{"formula": "WC-type MoP (11-20) surface", "case": "thickness t = 4.8 Å", "xc": "DFT-PBE", "remark": "doubtful", "near-Fermi-level density of states (DOS, window half-width ≈ 0.2 eV) [states/eV per atom]": 0.413}